{"formula": "monoclinic Br4CsMnRb", "sg": "P2_1/m", "xc": "r2SCAN+U+rVV10", "E above hull [meV/atom]": 28, "mass per unit volume [g/cm^3]": 3.87}
{"formula": "monoclinic GeRb2Se2Te", "sg": "C2/m", "xc": "r2SCAN+rVV10", "V_zz(Ge) [×10²¹ V/m²]": -8.19, "Ge quadrupolar asymmetry parameter η_Q": 0.66, "Ge NQCC (absolute value) [MHz]": 38.8, "max. NQR freq. (Ge) [MHz]": 6.24, "V_zz(Te) [×10²¹ V/m²]": 68.0, "Te quadrupolar asymmetry parameter η_Q": 0.00}
{"formula": "orthorhombic CrFe5Ti6", "sg": "Immm", "xc": "DFT-r2SCAN", "magnetization M [μB per atom]": 0.35}
{"formula": "AgGaPoSe", "sg": "I212121", "xc": "r2SCAN+rVV10", "electron effective mass along the a axis [m0]": 0.040, "electron effective mass along the c axis [m0]": 0.045, "electron effective mass along [010] [m0]": 0.066}
{"formula": "tetragonal FGdSe", "sg": "P4/nmm", "xc": "DFT-r2SCAN", "mean Bader charge on gadolinium atoms [e]": 2.04, "mean Bader charge on selenium atoms [e]": -1.19, "mean Bader charge on fluorine atoms [e]": -0.84}
{"formula": "MgSb2F12", "sg": "P-1", "xc": "GW (G0W0@r2SCAN)", "theoretical E_g [eV]": 9.66}
{"formula": "C5H15Cl2NPW", "sg": "P-1", "xc": "r2SCAN+rVV10", "C45 [GPa]": 0.2, "C46 [GPa]": -2.4, "C56 [GPa]": 0.2}
{"formula": "rhombohedral scandium(III) telluride", "sg": "R-3", "xc": "r2SCAN+rVV10", "C11 [GPa]": 77.7, "C12 [GPa]": 22.0, "C13 [GPa]": 25.8, "C33 [GPa]": 75.0, "C44 [GPa]": 30.7, "C14 [GPa]": -0.8}
{"formula": "AuZnIn2", "sg": "Amm2", "xc": "DFT-r2SCAN", "remark": "metallic, and in good metals electrons carry most of the heat", "B/G": 3.03, "longitudinal sound velocity [km s⁻¹]": 3.15, "v_t [km s⁻¹]": 1.51, "average speed of sound [km s⁻¹]": 1.69, "T_Debye [K]": 183, "minimum lattice thermal conductivity [W m-1 K-1]": 0.45}
{"formula": "monoclinic CaF12Sb2", "sg": "C2", "xc": "r2SCAN+rVV10", "C44 [GPa]": 10.6, "C55 [GPa]": 16.3, "C66 [GPa]": 8.9, "C15 [GPa]": 4.8, "C25 [GPa]": -5.0, "C35 [GPa]": -0.1}
{"formula": "tetragonal InNb3Ti4", "sg": "P4/mmm", "xc": "DFT-r2SCAN", "remark": "With all its spins parallel, the crystal lies 22 meV per spin above this order in r2SCAN, which is far less than in the model. So its spins don't follow the model, and none of these values can be relied on", "mean Ti spin magnetic moment including the spin polarization it induces [μ_B]": 1.13}
{"formula": "orthorhombic KO8SbV2", "sg": "Pnma", "xc": "DFT-r2SCAN", "electron DOS effective mass [m0]": 9.0, "effective density of states in the conduction band at room temperature [per cm³]": 6.7e+20, "spacing of the two lowest CBs [eV]": 0.00, "m_h [m0]": 5.7, "effective hole mass for density of states calculations [m0]": 11, "valence-band effective DOS at room temperature [per cm³]": 8.9e+20}
{"formula": "rhombohedral O4PrU", "sg": "R-3m", "xc": "r2SCAN+U shifted to the HSE06 gap", "static index of refraction (electronic only)": 2.18, "optical permittivity ε_opt": 4.76, "589 nm refractive index": 2.25, "double refraction at long wavelengths": 0.108, "Δn(589 nm)": 0.124, "V_d": 22}
{"formula": "monoclinic ordered Cs0.5Na0.5Ge", "sg": "P2_1/c", "xc": "DFT-r2SCAN", "theoretical E_g [eV]": 1.38}
{"formula": "Y3Pd4In4", "sg": "Immm", "xc": "DFT-r2SCAN", "λ_dip (reflectance) [nm]": 560, "reflectance at the dip [%]": 49}
{"formula": "orthorhombic AlPd6Zn", "sg": "Cmmm", "xc": "DFT-r2SCAN", "number of electrons in occupied 4d states per Pd atom": 9.4, "mean energy of the filled palladium 4d states measured from the Fermi level [eV]": -2.65, "number of electrons in occupied 3d states per Zn atom": 10, "mean energy of the filled zinc 3d states measured from the Fermi level [eV]": -6.93, "number of electrons in occupied 3p states per Al atom": 2.0, "mean energy of the filled aluminum 3p states measured from the Fermi level [eV]": -3.76}
{"formula": "Ti2Nb2In", "sg": "C2/m", "xc": "DFT-r2SCAN", "average interband ε₂ between 800 and 2500 nm": 45}
{"formula": "orthorhombic Ca2LaZn4", "sg": "Immm", "xc": "DFT-r2SCAN", "bulk modulus B_0 [GPa]": 41}
{"formula": "tetragonal BCoTa4", "sg": "P4/mcc", "xc": "DFT-r2SCAN", "number of electrons in occupied 5d states per Ta atom": 4.0, "mean energy of the filled tantalum 5d states measured from the Fermi level [eV]": -2.37, "number of electrons in occupied 3d states per Co atom": 7.8, "mean energy of the filled cobalt 3d states measured from the Fermi level [eV]": -2.09, "number of electrons in occupied 2p states per B atom": 2.6, "mean energy of the filled boron 2p states measured from the Fermi level [eV]": -3.30}
{"formula": "orthorhombic GdO3Y", "sg": "Pnma", "xc": "DFT-r2SCAN", "Néel point [K]": 3.3, "mean-field estimate of the ordering temperature [K]": 5.1, "θ_CW [K]": -5.4, "bandwidth of the spin-wave dispersion [meV]": 0.40, "highest magnon speed [km s⁻¹]": 0.16, "lowest spin-wave speed c_min [km s⁻¹]": 0.08}
{"formula": "hexagonal CdLaTl", "sg": "P6_3/mmc", "xc": "DFT-r2SCAN", "mean Bader charge on lanthanum atoms [e]": 1.38, "mean Bader charge on cadmium atoms [e]": -0.36, "mean Bader charge on thallium atoms [e]": -1.01}
{"formula": "hexagonal AuC2Nb4S", "sg": "P-6m2", "xc": "DFT-r2SCAN", "interband imaginary permittivity ε″ at 3 eV": 16, "interband imaginary permittivity ε″ at 5 eV": 9.7}
{"formula": "tetragonal GeRu4Zn2Zr", "sg": "P4/mmm", "xc": "DFT-r2SCAN", "unscreened free-carrier plasma energy ħω_p [eV]": 4.66, "minimum unscreened ħω_p over polarizations [eV]": 4.30, "ħω of the lowest plasmon [eV]": 19.30, "solar energy absorption of an opaque layer [%]": 43, "VLT (10 nm film) [%]": 31, "hyperbolic bandwidth [eV]": 0.00}
{"formula": "tetragonal In3Ti4Zr", "sg": "P4/mmm", "xc": "DFT-r2SCAN", "magnetization M [μB per atom]": 0.00}